{"compound": "an N vacancy near the interface of Al2O3 on GaN(0001)", "system": "4.1 Å into the GaN from interface 1, the Ga face, (0001), of GaN against Al2O3, total charge +1, reaction: the N vacancy + H2 → 2 H on its cations", "method": "DFT-r2SCAN", "remark": "one path at one site in one model; the H2 is bound to the site; not checked against measurements", "ΔE‡ (forward) [eV]": 0.05, "backward barrier [eV]": 1.93, "energy of the final state relative to the initial state [eV]": -1.88}
{"compound": "an N dangling bond (backed by two Si and one Ga) near the interface of Si3N4 on the polar faces of Al0.25Ga0.75N", "system": "1.4 Å into the amorphous Si3N4 from interface 1, the metal face, (0001), of Al0.25Ga0.75N against Si3N4, total charge 0, reaction: N• + H2 → N-H + H", "method": "HISS", "remark": "one path at one site in one model; the dangling bond's spin starts on another atom; an end point may not be fully relaxed; not checked against measurements", "ΔE‡ (forward) [eV]": 0.69, "backward barrier [eV]": 0.68, "energy of the final state relative to the initial state [eV]": 0.01}
{"compound": "a regular In-O bond near the interface of amorphous HfO2 on amorphous In3GaZn2O8", "system": "2.3 Å into the amorphous In3GaZn2O8 from interface 1, total charge 0, reaction: among the atoms of In-O + HF, a step that breaks O-H and forms O-H", "method": "DFT-HSE06", "remark": "one path at one site in one model; a more direct path may be much lower; not checked against measurements", "ΔE‡ (forward) [eV]": 1.49, "backward barrier [eV]": 1.07}
{"compound": "O vacancy near the interface of SiO₂ on Si₀.₇₅Ge₀.₂₅(001) strained to Si", "system": "0.1 Å into the amorphous SiO2 from interface 1, total charge 0, reaction: Si-Si + HF → Si-F + H-Si", "method": "r2SCAN+rVV10", "remark": "one path at one site in one model; not checked against measurements", "ΔE‡ (forward) [eV]": 1.61, "backward barrier [eV]": 2.87, "energy of the final state relative to the initial state [eV]": -1.27}
{"compound": "•Ge≡O3 defect near the GeO₂/Ge(001) interface", "system": "3.7 Å into the amorphous GeO2 from interface 2, total charge 0, reaction: Ge• + HCl → Ge-Cl + H", "method": "RPBE", "remark": "one path at one site in one model; the released atom ends up bonded, not free; an end point may not be fully relaxed; more than one step, with one saddle converged; the path dips below its start; not checked against measurements", "ΔE‡ (forward) [eV]": 1.64}
{"compound": "oxygen vacancy near the a-Al₂O₃/a-InGaZnO₄ interface", "system": "2.0 Å into the amorphous Al2O3 from interface 1, total charge +1, reaction: H in the O vacancy → the vacancy + H on a nearby anion", "method": "HISS", "remark": "one path at one site in one model; not checked against measurements", "ΔE‡ (forward) [eV]": 2.57}
{"compound": "near-interface Si dangling bond with two Si and one Ge back-bonds in the HfO₂/SiO₂/Si-strained Si₀.₇₅Ge₀.₂₅(001) stack", "system": "0.4 Å into the Si0.75Ge0.25 from interface 1, the upper (001) face of Si0.75Ge0.25 against SiO2, total charge 0, reaction: Si• + H2O → Si-OH + H", "method": "HISS", "remark": "one path at one site in one model; the released atom ends up bonded, not free; the start differs between HSE06 and r2SCAN; not checked against measurements", "ΔE‡ (forward) [eV]": 1.14}
{"compound": "regular Ga–O bond near the interface between amorphous InGa₃Zn₂O₈ and amorphous HfO₂ on top of it", "system": "1.6 Å into the amorphous InGa3Zn2O8 from interface 2, total charge 0, reaction: Ga-O + H2O → Ga-OH + H-O", "method": "DFT-r2SCAN", "remark": "one path at one site in one model; not checked against measurements", "ΔE‡ (forward) [eV]": 2.27, "backward barrier [eV]": 2.11, "energy of the final state relative to the initial state [eV]": 0.15}
{"compound": "normal In-O bond near the amorphous SiO₂/amorphous InGaZnO₄ interface (model 2)", "system": "0.4 Å into the amorphous SiO2 from interface 1, total charge 0, reaction: In-O + H2O → In-OH + H-O", "method": "DFT-HSE06", "remark": "one path at one site in one model; the bonds that change differ from those named; an end point may not be fully relaxed; may include a change elsewhere in the stack; the start differs between HSE06 and r2SCAN; not checked against measurements", "ΔE‡ (forward) [eV]": 2.28, "energy of the final state relative to the initial state [eV]": 2.08}
{"compound": "two-Si-backed N dangling-bond trap near the Si₃N₄-on-Si(001) interface", "system": "3.3 Å into the amorphous Si3N4 from interface 1, total charge 0, reaction: N-H + H′2 → N-H′ + HH′", "method": "RPBE", "remark": "one path at one site in one model; not checked against measurements", "ΔE‡ (forward) [eV]": 2.81, "backward barrier [eV]": 3.09, "energy of the final state relative to the initial state [eV]": -0.28}
{"compound": "interface model 2 of SiO₂ on Si(001)", "system": "Si dangling bond (backed by three Si, a centre of the Pb family) near the interface, 1.2 Å into the Si from interface 2, total charge 0, reaction: Si-H + H2O → Si-OH + H2", "method": "HISS", "remark": "one path at one site in one model; a route with other bond changes is lower; not checked against measurements", "ΔE‡ (forward) [eV]": 2.05, "backward barrier [eV]": 2.29}
{"compound": "Si₄O₅N₂/Si(001) interface", "system": "Si dangling bond (backed by three Si, a centre of the Pb family) near the interface, 0.9 Å into the Si from interface 1, total charge 0, reaction: Si-H + HF → Si-F + H2", "method": "HISS", "remark": "one path at one site in one model; the reactants have a lower arrangement; not checked against measurements", "ΔE‡ (forward) [eV]": 1.52, "energy of the final state relative to the initial state [eV]": -0.60}
{"compound": "•Ge≡Ge3 defect near the Al₂O₃/Ge(001) interface", "system": "0.7 Å into the Ge from interface 1, the upper (001) face of Ge against Al2O3, total charge 0, reaction: among the atoms of Ge• + HF, a step that breaks Ge-Ge and O-H and forms Ge-H and Ge-O", "method": "LC-ωPBE", "remark": "one path at one site in one model; a more direct path may be much lower; not checked against measurements", "ΔE‡ (forward) [eV]": 1.76, "backward barrier [eV]": 0.10}
{"compound": "a Si dangling bond (backed by two C and one N) near the interface of nitrided SiO2 on 4H-SiC(11-20)", "system": "0.6 Å into the 4H-SiC from interface 1, total charge 0, reaction: Si• + HF → Si-F + H", "method": "r2SCAN+rVV10", "remark": "one path at one site in one model; not checked against measurements", "ΔE‡ (forward) [eV]": 0.73}
{"compound": "As3≡Ga• dangling bond near the HfO₂/GaAs(110) interface", "system": "1.0 Å into the GaAs from interface 1, the upper (110) face of GaAs against HfO2, total charge 0, reaction: Ga• + H2 → Ga-H + H", "method": "HISS", "remark": "one path at one site in one model; the H2 is bound to the site; the released atom ends up bonded, not free; an end point may not be fully relaxed; not checked against measurements", "ΔE‡ (forward) [eV]": 0.78}
{"compound": "O vacancy near the interface of HfO₂ on SiO₂ on Si(001)", "system": "0.3 Å into the Si from interface 1, the upper (001) face of Si against SiO2, total charge 0, reaction: Si-Si + NH3 → Si-NH2 + H-Si", "method": "r2SCAN+rVV10", "remark": "one path at one site in one model; not checked against measurements", "ΔE‡ (forward) [eV]": 3.82, "backward barrier [eV]": 1.33, "energy of the final state relative to the initial state [eV]": 2.49}